First-principles data

formula & symmetry & theory & remark & hole mass (harmonic mean over directions) [m_e] \\
\hline
rhombohedral PbSrCl6 & R-3 & optPBE-vdW & doubtful & 4.130 \\
karrooite (magnesium dititanate) & Cmcm & DFT-PBEsol & - & 1.044 \\
Pb3Hg2S3Te2 & I-4m2 & DFT-PBEsol & - & 0.948 \\
BeAu2SiTeSe3 & P1 & DFT (r2SCAN) & - & 0.283 \\